With DFT-PBEsol, we obtain for PdRb2O2 (space group Immm, no. 71) a mean electronic dielectric constant ε∞ of 4.639 and a mean long-wavelength refractive index of 2.154.

Calculations on SnInAlSrO6 (space group R3, no. 146) with DFT-r2SCAN yield a mean electronic dielectric constant ε∞ of 3.204, a mean long-wavelength refractive index of 1.790 and a birefringence Δn (ne − no) of -0.162.